cubic MgRhNiIn in F-43m, neutral vacancy on the magnesium sublattice (V_Mg), 32-atom cell, chemical potentials of the pure elements
functional: DFT (r2SCAN)
remark: doubtful
energy of formation: 2.32 eV

Sc2C3N6 in C2/m, neutral O interstitial, 33-atom cell, from the pure elements
functional: DFT-PBEsol
energy of formation: 0.39 eV

SrMg4In8 in C2/m, neutral In-on-Mg antisite, 26-atom cell, from the pure elements
functional: hybrid DFT (HSE06)
remark: doubtful: it includes the strain energy of another functional's geometry
energy of formation: 0.45 eV

tetragonal BaLa2Zn3 in P4/mmm, neutral antisite zinc on the lanthanum sublattice (Zn_La), 24-atom cell, chemical potentials of the pure elements
functional: r2SCAN+SOC
remark: doubtful: it includes the strain energy of another functional's geometry
energy of formation: 0.97 eV

orthorhombic Ag2CrGaF8 in Cmmm, neutral vacancy on the fluorine sublattice (V_F) (next to 1 Cr), 24-atom cell, chemical potentials of the pure elements
functional: DFT-PBEsol
energy of formation: 4.18 eV

KNa2PO3S in Cm, neutral S vacancy, 32-atom cell, from the pure elements
functional: DFT (LDA)
remark: doubtful: it includes the strain energy of another functional's geometry
energy of formation: 3.35 eV

Ta2Pd9Ga in P4/mmm, neutral Ta vacancy, 24-atom cell, from the pure elements
functional: SOGGA
remark: doubtful: it includes the strain energy of another functional's geometry
energy of formation: 2.44 eV

orthorhombic SrCu2Al3 in Cmcm, neutral antisite copper on the aluminum sublattice (Cu_Al) (8-fold site), 24-atom cell, chemical potentials of the pure elements
functional: MACE-MPA-0 (machine-learned potential)
energy of formation: 0.29 eV

monoclinic GaAl5As3Sb3 in Pm, neutral antisite aluminum on the antimony sublattice (Al_Sb) (site 2 of 3), 48-atom cell, chemical potentials of the pure elements
functional: PET-OMat-S (machine-learned potential)
energy of formation: 2.26 eV

tetragonal Sc2TaRh9 in P4/mmm, neutral vacancy on the tantalum sublattice (V_Ta), 48-atom cell, chemical potentials of the pure elements
functional: OFR2
remark: doubtful: it includes the strain energy of another functional's geometry
energy of formation: 4.75 eV

triclinic InGa6Sb7 in P1, neutral antimony self-interstitial (Sb_i), 28-atom cell, chemical potentials of the pure elements
functional: DFT (LDA)
remark: doubtful: it includes the strain energy of another functional's geometry
energy of formation: 2.50 eV

monoclinic Rb2Zn3O4 in C2/c, neutral vacancy on the zinc sublattice (V_Zn) (site 2 of 2), 36-atom cell, chemical potentials of the pure elements
functional: SevenNet-l3i5 (machine-learned potential)
energy of formation: 4.08 eV

C15 ZrFe2 in Fd-3m, neutral vacancy on the iron sublattice (V_Fe), 24-atom supercell, Fe-rich conditions
functional: PET-OMat-S (machine-learned potential)
energy of formation: 2.59 eV

hexagonal HfZr5N6 in P-6m2, neutral vacancy on the nitrogen sublattice (V_N) (site 1 of 3), 48-atom cell, chemical potentials of the pure elements
functional: PET-MAD-S 1.6 (machine-learned potential)
energy of formation: 3.73 eV

hexagonal Hf2Mo3Si in P6_3/mmc, neutral vacancy on the molybdenum sublattice (V_Mo), 36-atom cell, chemical potentials of the pure elements
functional: hybrid DFT (HSE06)
remark: doubtful: it includes the strain energy of another functional's geometry
energy of formation: 3.08 eV

monoclinic Pb7S4Se3 in Cm, neutral vacancy on the selenium sublattice (V_Se) (site 2 of 3), 42-atom cell, chemical potentials of the pure elements
functional: DFT-PBEsol
energy of formation: 2.14 eV